First-principles data

crystal	case	theory	remark	initial-state Zr 3d core-electron binding energy shift (ΔCEBE) induced by the defect on one atom lying 2.8 Å from its centre, the higher in value of 2 classes at that radius [eV]	initial-state O 1s binding energy shift due to the defect, for a single atom 2.8 Å from the defect centre [eV]	mean initial-state O 1s core-level shift (CLS) in binding energy due to the defect for 2 atoms at 3.1 Å from its centre [eV]	mean initial-state Zr 3d core-level shift (CLS) in binding energy due to the defect for 2 atoms at 3.1 Å from its centre [eV]	initial-state O 1s binding energy shift due to the defect, for a single atom 3.3 Å from the defect centre [eV]	initial-state O 1s binding energy shift due to the defect, for a single atom 3.4 Å from the defect centre [eV]
non-crystalline ZrO$_2$ layer over a non-crystalline SiO$_2$ underlayer	interstitial H (charge +1; 4.6 Å into the amorphous ZrO2 from the interface; nearest its centre are H at 0.0 Å, O at 1.0 Å and O at 2.2 Å) in a stack	PBEsol on HSE06 geometries	atoms' shifts narrowly missed their lab check; one small model of the interface	0.36	0.16	0.12	0.15	0.12	0.04